Computed values

DFT (PBEsol) run on Mn2CoNi intermetallic (No. 123), (110) facet, film thickness 4.0 Å finished: mean nearest-neighbour (NN) spacing = 2.372 angstrom, vertical distance between the film's topmost and bottommost nuclei = 2.100 angstrom, min. internuclear distance = 2.363 angstrom
DFT (PBEsol) run on calcium nitride bromide (No. 166) finished: V/N = 19.8 Å3/atom
DFT (PBEsol) run on GeSiO4 (C2221), (110) surface, 15.0 Å film finished: calculated min. direct gap = 4.069 eV
PBE+D3(BJ) run on S4Se2Sn2Zr (No. 156), neutral sulfur on the selenium site (S_Se) (next to 3 Sn), 36-atom host supercell, chemical potentials taken from the elemental phases finished: energy of formation = -0.35 eV
DFT (PBE) run on WC-type NbN (P-6m2), (11-20) surface, 5.9 Å film finished: DOS near EF (about ±0.2 eV) = 0.624 states/eV per atom
MACE-MPA-0 (machine-learned potential) run on MgZnO2 (P3m1), Cu substituting for Zn (site 1 of 2), 1 in 8 finished: ΔE_sub = 2.14 eV
DFT (PBEsol) run on WGeSi (I4mm), (100) surface, 4.9 Å film finished: DOS near EF (about ±0.2 eV) = 0.466 states/eV per atom
HSE06 hybrid DFT run on (110) thorium(IV) silicate surface (No. 141), film thickness 10.1 Å finished: calculated min. direct gap = 5.812 eV
DFT (PBE) run on (11-20) AsGaInSb surface (No. 156), film thickness 6.6 Å finished: E_vac − E_VBM = 5.04 eV
rSCAN run on GaInSSe (No. 160) finished: hole effective mass mh* harmonically averaged over directions = 0.283 m₀
MACE-MPA-0 (machine-learned potential) run on Al3Co6NiTaTi (No. 25) finished: V/N = 12.4 Å3/atom
DFT-LDA run on gallium monoselenide, neutral vacancy on the selenium sublattice (V_Se) in a sheet, Se-rich environment, 36 atoms per supercell (remark: doubtful: it includes the strain energy of another functional's geometry) finished: energy of formation = 2.96 eV
DFT (PBEsol) run on manganese iron oxide MnFeO2 (No. 141) finished: magnetic moment per atom = 2.17 μB per atom
DFT (PBE) run on magnesium nickel sulfide MgNi4S8 (No. 166), neutral vacancy on the nickel sublattice (V_Ni) (site 2 of 2), 26-atom host supercell, chemical potentials taken from the elemental phases finished: energy of formation = 1.93 eV
DFT (PBEsol) run on ordered Al0.25Ga0.75P (No. 215) finished: highest zone-center phonon frequency of the computed cell = 430.1 1/cm, ΔE_mix vs. F-43m AlP and F-43m GaP = 3.193 meV atom⁻¹
MS2 run on calcium manganese cobalt phosphide CaMnCoP2 (No. 119), neutral cobalt on the manganese site (Co_Mn), cell size N_atoms = 25 finished: DOS near EF (about ±0.4 eV) = 0.437 states/eV per atom
SevenNet-l3i5+D3(BJ) (machine-learned potential) run on ordered Sb2Se1.5Te1.5 (No. 12) finished: formation enthalpy = -0.21 eV/atom
DFT (PBEsol) run on CsKPb2Br6 (Amm2) finished: CBM effective mass = 0.25 m₀
DFT (PBEsol) run on tantalum trialuminide, (100)-cut slab, thickness t ≈ 8 Å finished: work function = 4.18 eV
DFT (PBEsol) run on AlC4SiTi6 (No. 187) finished: DOS near EF (about ±0.4 eV) = 0.311 states/eV per atom
DFT (PBEsol) run on ordered Sn0.1Si0.4Ge0.5 (No. 8), antimony substitutional on silicon (Sb_Si) (site 4 of 4), substituted fraction x = 1/12 finished: DOS near EF (about ±0.4 eV) = 0.154 states/eV per atom
DFT (PBEsol) run on AgPd3 (Pm-3m) finished: V/N = 15.0 Å3/atom
DFT (PBE) run on In3P2As (P3m1), (11-20) surface, 8.5 Å film finished: E_vac − E_VBM = 5.12 eV
DFT-LDA run on indium scandium nitride InSc2N3 (No. 156), oxygen substitutional on nitrogen (O_N) (next to 4 Sc), 16.7% O-doped (remark: doubtful) finished: net spin magnetisation per cell = 0.281 μ_B, largest on-site spin moment = 0.103 μ_B
DFT (PBEsol) run on titanium(IV) oxide(B), (001) facet, film thickness 18.8 Å finished: surface formation energy = 0.55 J/m²; vs measured: TiO2 (rutile, P42/mnm): mean surface energy = 2.2 J/m² (anhydrous surface)
PET-MAD-S 1.6 (machine-learned potential) run on NbW2Mo3C6 (P3m1) finished: elastic stiffness coefficient c44 = 157.0 GPa, Voigt-Reuss-Hill Poisson ratio ν_VRH = 0.238
DFT (PBEsol) run on AgCuIn4 intermetallic (No. 97), magnesium substitutional on silver (Mg_Ag), substituted fraction x = 1/4 finished: DOS near EF (about ±0.4 eV) = 0.384 states/eV per atom
DFT (PBE) run on zinc-blende tin monocarbide finished: highest zone-center phonon frequency of the computed cell = 605.8 1/cm
DFT (PBEsol) run on WMo2Si6 (C222), neutral Mo vacancy, 36-atom cell, from the pure elements finished: energy of formation = 3.08 eV
DFT (PBE) run on Cu3Al (Pmmn), (100) surface, 4.2 Å film finished: work function = 4.63 eV
DFT (PBE) run on Li2Ag5 (C2/m), (100) surface, 14.6 Å film finished: DOS near EF (about ±0.2 eV) = 0.279 states/eV per atom
DFT-LDA run on InGaAlN3 (P3m1), neutral Ga vacancy (site 1 of 2), 36-atom cell (remark: doubtful: the moment doesn't fit the electron count, so bands are partly filled on this k-mesh) finished: net spin magnetisation per cell = 2.183 μ_B, largest on-site spin moment = 0.746 μ_B